Compound & Space group & Functional & Bulk modulus K [GPa] & lab value \\
\hline
SrZnCuGe2 & I-4m2 & HSE06 hybrid DFT & 68 & - \\
WMoSi2C4 & P3m1 & PET-OMat-S (machine-learned potential) & 214 & - \\
rock-salt MgO & - & DFT-LDA & 173 & bulk modulus = 162.8 GPa (single crystal, adiabatic, ultrasonic) \\
ScMoV4 & F-43m & DFT (PBEsol) & 170 & - \\